compound & symmetry & functional & remark & result \\
\hline
rhombohedral Sc2YAl2N5 & R3m, rhombohedral & r2SCAN & - & hole mass (harmonic mean over directions) 0.429 m_e \\
tetragonal AgZn2AlO4 & I-42m, tetragonal & r2SCAN & - & hole mass (harmonic mean over directions) 2.214 m_e \\
orthorhombic Cd2Hg3S3Se2 & Imm2, orthorhombic & r2SCAN & doubtful: the gap is so narrow that the bands may be inverted & hole mass (harmonic mean over directions) 0.083 m_e \\
Cd2SiGeN4 & I-4 & PBEsol & - & hole mass (harmonic mean over directions) 1.052 m_e; shear modulus (Hill average) 80.30 GPa; Young's modulus (Hill average) 208.7 GPa; highest zone-centre vibration of the computed cell 831.7 cm⁻¹; energy of mixing from CdGeN2 and CdSiN2 in the I-42d structure 3.864 meV/atom; Poisson's ratio (Hill average) 0.300 \\
monoclinic Cs2SnGeF2Br4 & Pm, monoclinic & PBEsol & doubtful & hole mass (harmonic mean over directions) 1.187 m_e \\
LiRbKSb & F-43m & HSEsol & doubtful & hole mass (harmonic mean over directions) 1.578 m_e \\
rhombohedral NaLuAs2O6 & R3, rhombohedral & r2SCAN+D3(BJ)-ATM & - & hole mass (harmonic mean over directions) 1.415 m_e \\
orthorhombic Ag2HgSiTe4 & Pmn21, orthorhombic & TASK & - & hole mass (harmonic mean over directions) 0.254 m_e \\
tetragonal MgInBr2Cl & P4/mmm, tetragonal & r2SCAN & - & hole mass (harmonic mean over directions) 0.574 m_e \\
monoclinic Pb2ZnSe3 & Cc, monoclinic & MVS & - & hole mass (harmonic mean over directions) 0.582 m_e \\
trigonal Hf3TeSe5 & P31m, trigonal & GAM & - & hole mass (harmonic mean over directions) 0.255 m_e \\
monoclinic Ag2SCl6 & C2/m, monoclinic & r2SCAN+rVV10 & - & hole mass (harmonic mean over directions) 2.176 m_e \\
monoclinic Ta2WO8 & Cm, monoclinic & MS-PBEl & - & hole mass (harmonic mean over directions) 2.540 m_e \\
rhombohedral CdNiC2O6 & R-3, rhombohedral & PBEsol+SOC & doubtful & hole mass (harmonic mean over directions) 2.314 m_e \\
tetragonal Pb4CdTe5 & I4/m, tetragonal & r2SCAN & doubtful: the gap is so narrow that the bands may be inverted & hole mass (harmonic mean over directions) 0.215 m_e \\
monoclinic CdThBr6 & C2/m, monoclinic & rVV10 & doubtful & hole mass (harmonic mean over directions) 1.699 m_e \\